DFT results

Crystal	Symmetry	System	Theory	Remark	Result
zinc-blende Si0.5Ge0.5	-	point defect Vac_{Ge}, atomically ordered alloy, net magnetization 1 μB/cell (q = -1), 2 μB/cell (q = -2)	HISS	the same atoms are lower as another defect; the spin is unsure; a lower electronic state was found; such values missed their lab check	Franck–Condon shift dFC in charge state -1, from the geometry of charge state -2 0.22 eV; Huang–Rhys factor in charge state -1, starting from the geometry of charge state -2 16; accepting-mode phonon energy ħΩ for charge state -1, along the -1/-2 configuration coordinate 14 meV; Franck–Condon shift dFC in charge state -2, from the geometry of charge state -1 0.22 eV; Huang–Rhys factor in charge state -2, starting from the geometry of charge state -1 19; accepting-mode phonon energy ħΩ for charge state -2, along the -1/-2 configuration coordinate 12 meV
alpha-quartz SiO2	-	(Sn_{Si} + Mg_{Si}) complex, total spin moment of 1 μB in the +1 charge state and 0 μB in the 0 charge state	HISS	it has rearranged away from the named sites; the same atoms are lower as another defect; such values missed their lab check	Franck–Condon shift dFC in charge state +1, from the geometry of charge state 0 1.98 eV; Huang–Rhys factor in charge state +1, starting from the geometry of charge state 0 60; accepting-mode phonon energy ħΩ for charge state +1, along the +1/0 configuration coordinate 29 meV; Franck–Condon shift dFC in charge state 0, from the geometry of charge state +1 2.04 eV; Huang–Rhys factor in charge state 0, starting from the geometry of charge state +1 51; accepting-mode phonon energy ħΩ for charge state 0, along the +1/0 configuration coordinate 35 meV
diamond-cubic Ge	-	point defect Ni_{Ge}, total spin moment of 1 μB in the -1 charge state and 2 μB in the -2 charge state	HSE06	the spin is unsure; such values missed their lab check	Franck–Condon shift dFC in charge state -1, from the geometry of charge state -2 0.06 eV; Huang–Rhys factor in charge state -1, starting from the geometry of charge state -2 5.7; accepting-mode phonon energy ħΩ for charge state -1, along the -1/-2 configuration coordinate 11 meV; Franck–Condon shift dFC in charge state -2, from the geometry of charge state -1 0.07 eV; Huang–Rhys factor in charge state -2, starting from the geometry of charge state -1 6.7; accepting-mode phonon energy ħΩ for charge state -2, along the -1/-2 configuration coordinate 11 meV
Si-I	-	point defect Ag_{Si}, total spin moment of 1 μB in the 0 charge state and 2 μB in the -1 charge state	r²SCAN	the spin is unsure; such values missed their lab check	Franck–Condon shift dFC in charge state 0, from the geometry of charge state -1 0.06 eV; Huang–Rhys factor in charge state 0, starting from the geometry of charge state -1 3.3; accepting-mode phonon energy ħΩ for charge state 0, along the 0/-1 configuration coordinate 17 meV; Franck–Condon shift dFC in charge state -1, from the geometry of charge state 0 0.05 eV; Huang–Rhys factor in charge state -1, starting from the geometry of charge state 0 2.8; accepting-mode phonon energy ħΩ for charge state -1, along the 0/-1 configuration coordinate 19 meV
monoclinic HfO2	P2_1/c	point defect W_{Hf}, total spin moment of 2 μB in the -2 charge state and 1 μB in the -3 charge state, with a metastable structure in the -3 charge state	r²SCAN	one charge is never the lowest (negative U); the same atoms are lower as another defect; one charge would lose its carrier to a band; such values missed their lab check	Franck–Condon shift dFC in charge state -2, from the geometry of charge state -3 1.17 eV
β-Si3N4	P6_3/m	point defect Pt_{i}, total spin moment of 0 μB in the +2 charge state and 1 μB in the +1 charge state	DD-r²SCAN	the spin is unsure; a lower electronic state was found; such values missed their lab check	Franck–Condon shift dFC in charge state +2, from the geometry of charge state +1 1.03 eV; Huang–Rhys factor in charge state +2, starting from the geometry of charge state +1 17; accepting-mode phonon energy ħΩ for charge state +2, along the +2/+1 configuration coordinate 55 meV; Franck–Condon shift dFC in charge state +1, from the geometry of charge state +2 1.11 eV; Huang–Rhys factor in charge state +1, starting from the geometry of charge state +2 20; accepting-mode phonon energy ħΩ for charge state +1, along the +2/+1 configuration coordinate 49 meV
4H-SiC	-	point defect Co_{i}, total spin moment of 2 μB in the +1 charge state and 1 μB in the 0 charge state, with a metastable structure in the 0 charge state	DD-r²SCAN	one charge is never the lowest (negative U); such values missed their lab check	Franck–Condon shift dFC in charge state +1, from the geometry of charge state 0 1.14 eV
wurtzite GaN	P63mc	interstitial Ir, net spin 0 μB at charge +1 and 1 μB at charge 0	DD-r²SCAN	a lower electronic state was found; such values missed their lab check	Franck–Condon shift dFC in charge state +1, from the geometry of charge state 0 1.30 eV; Huang–Rhys factor in charge state +1, starting from the geometry of charge state 0 65; accepting-mode phonon energy ħΩ for charge state +1, along the +1/0 configuration coordinate 18 meV; Franck–Condon shift dFC in charge state 0, from the geometry of charge state +1 0.88 eV; Huang–Rhys factor in charge state 0, starting from the geometry of charge state +1 47; accepting-mode phonon energy ħΩ for charge state 0, along the +1/0 configuration coordinate 16 meV
ordered In0.75Al0.25As	P-43m	point defect Co_{i}, ordered alloy	r²SCAN+rVV10 with HSE06 band edges	a lower state may be missing; a charge may not be stable; unreliable, as a larger cell changes the relaxation energy greatly	Franck-Condon shift dFC for capture of an electron by a center of charge +2 0.14 eV; mean energy of the phonons coupled to electron capture by a center of charge +2 21 meV
ZnGaInO4	P2/m	point defect P_{O}, ordered cation arrangement, O site bonded to 3 In and 1 Zn at 2.12 Å on average, net magnetization 1 μB (q = +4), 0 μB (q = +3)	r²SCAN	it has rearranged away from the named sites; one charge is never the lowest (negative U); an unsure charge correction; such values missed their lab check	Franck–Condon shift dFC in charge state +4, from the geometry of charge state +3 1.10 eV
monoclinic ZrO2	-	point defect Rh_{Zr}, total spin moment of 0 μB in the -1 charge state and 1 μB in the -2 charge state	HSE06	one charge is never the lowest (negative U); such values missed their lab check	Franck–Condon shift dFC in charge state -1, from the geometry of charge state -2 1.38 eV; Huang–Rhys factor in charge state -1, starting from the geometry of charge state -2 29; accepting-mode phonon energy ħΩ for charge state -1, along the -1/-2 configuration coordinate 42 meV; Franck–Condon shift dFC in charge state -2, from the geometry of charge state -1 1.21 eV; Huang–Rhys factor in charge state -2, starting from the geometry of charge state -1 29; accepting-mode phonon energy ħΩ for charge state -2, along the -1/-2 configuration coordinate 36 meV
α-Al2O3	R-3c	interstitial C, net spin 1 μB at charge +1 and 0 μB at charge 0, in a metastable form at charge +1	r²SCAN	one charge is never the lowest (negative U); such values missed their lab check	Franck–Condon shift dFC in charge state +1, from the geometry of charge state 0 1.36 eV; Huang–Rhys factor in charge state +1, starting from the geometry of charge state 0 17; accepting-mode phonon energy ħΩ for charge state +1, along the +1/0 configuration coordinate 72 meV; Franck–Condon shift dFC in charge state 0, from the geometry of charge state +1 1.44 eV; Huang–Rhys factor in charge state 0, starting from the geometry of charge state +1 18; accepting-mode phonon energy ħΩ for charge state 0, along the +1/0 configuration coordinate 72 meV
β-Ga2O3	-	point defect As_{O}, at the O site with 3 Ga neighbors (average distance 1.91 Å), spin moment 0 μB in the +3 charge state and 1 μB in the +2 charge state, with the +3 charge state in a metastable structure	DD-r²SCAN	it has rearranged away from the named sites; a lower electronic state was found; one charge is never the lowest (negative U); such values missed their lab check	Franck–Condon shift dFC in charge state +3, from the geometry of charge state +2 2.13 eV; Huang–Rhys factor in charge state +3, starting from the geometry of charge state +2 43; accepting-mode phonon energy ħΩ for charge state +3, along the +3/+2 configuration coordinate 47 meV; Franck–Condon shift dFC in charge state +2, from the geometry of charge state +3 1.99 eV; Huang–Rhys factor in charge state +2, starting from the geometry of charge state +3 65; accepting-mode phonon energy ħΩ for charge state +2, along the +3/+2 configuration coordinate 28 meV
hexagonal La2O3	P-3m1	Mn on La's site, net spin 3 μB at charge +1 and 4 μB at charge 0, in a metastable form at charge 0	HISS	one charge is never the lowest (negative U); such values missed their lab check	Franck–Condon shift dFC in charge state +1, from the geometry of charge state 0 1.56 eV; Huang–Rhys factor in charge state +1, starting from the geometry of charge state 0 37; accepting-mode phonon energy ħΩ for charge state +1, along the +1/0 configuration coordinate 39 meV; Franck–Condon shift dFC in charge state 0, from the geometry of charge state +1 1.77 eV; Huang–Rhys factor in charge state 0, starting from the geometry of charge state +1 46; accepting-mode phonon energy ħΩ for charge state 0, along the +1/0 configuration coordinate 36 meV
rutile SnO2	P42/mnm	W on Sn's site, net spin 0 μB at charge +2 and 1 μB at charge +1	HISS	such values missed their lab check	Franck–Condon shift dFC in charge state +2, from the geometry of charge state +1 0.99 eV; Huang–Rhys factor in charge state +2, starting from the geometry of charge state +1 21; accepting-mode phonon energy ħΩ for charge state +2, along the +2/+1 configuration coordinate 40 meV; Franck–Condon shift dFC in charge state +1, from the geometry of charge state +2 0.99 eV; Huang–Rhys factor in charge state +1, starting from the geometry of charge state +2 22; accepting-mode phonon energy ħΩ for charge state +1, along the +2/+1 configuration coordinate 40 meV
wurtzite ZnO	-	(Vac_{O} + Vac_{O}) complex, total spin moment of 1 μB in the +1 charge state and 0 μB in the 0 charge state	r²SCAN	one charge is never the lowest (negative U); the pair isn't bound at some charges; such values missed their lab check	Franck–Condon shift dFC in charge state +1, from the geometry of charge state 0 0.77 eV; Huang–Rhys factor in charge state +1, starting from the geometry of charge state 0 46; accepting-mode phonon energy ħΩ for charge state +1, along the +1/0 configuration coordinate 13 meV; Franck–Condon shift dFC in charge state 0, from the geometry of charge state +1 0.94 eV; Huang–Rhys factor in charge state 0, starting from the geometry of charge state +1 42; accepting-mode phonon energy ħΩ for charge state 0, along the +1/0 configuration coordinate 19 meV